{"formula": "trilayer nickelate La4Ni3O8", "xc": "AM05", "remark": "doubtful", "D(E) averaged from about 0.4 eV below to about 0.4 eV above EF [states/eV per atom]": 0.538}
{"formula": "ordered Cs0.75K0.25HfTe2", "sg": "R3m, #160", "xc": "r2SCAN meta-GGA", "D(E) averaged from about 0.4 eV below to about 0.4 eV above EF [states/eV per atom]": 0.483, "excess enthalpy over a mechanical mixture of R3m KHfTe2 and R3m CsHfTe2 [meV per atom]": 8.772}
{"formula": "VCu3", "sg": "I4/mmm", "xc": "r2SCAN meta-GGA", "D(E) averaged from about 0.4 eV below to about 0.4 eV above EF [states/eV per atom]": 0.625}
{"formula": "SrZrCu10", "sg": "Pmmm", "case": "Ag substituting for Cu (site 2 of 5), 1 in 20", "xc": "HSE12", "D(E) averaged from about 0.4 eV below to about 0.4 eV above EF [states/eV per atom]": 0.366}